Simulation summary

When L10 PtPd is calculated with GGA-PBEsol, the D(E) averaged from about 0.2 eV below to about 0.2 eV above E_F is 1.887 states/eV per atom and the Fermi velocity averaged over the Fermi surface is 3.265 10⁵ m/s.
We ran r²SCAN+SOC on a slab cut parallel to the (100) plane of WTaGe₂Si₂ (thickness: approx. 8 Å, indexing: ordered cell, substitution: C for outermost Ge) and found that its D(E) averaged from about 0.2 eV below to about 0.2 eV above E_F is 0.477 states/eV per atom.
We ran GGA-PBE on the (100) surface of CoNiAl2 [Pmma] (8.1 Å film) and found that its D(E) averaged from about 0.2 eV below to about 0.2 eV above E_F is 0.471 states/eV per atom.